Computed values

gallium(III) arsenide (GaAs) (No. 216), ordered alloy with B on 1 of 8 Ga sites, neutral Ga7BAs8 supercell, space group F-43m, uniaxial tension along [111], all other stress components relaxed / r2SCAN (remark: the structure may change to another form before the highest stress) / separation of the boron–arsenic neighbours most extended by the load at 22.5% applied tensile strain: 3.918 Å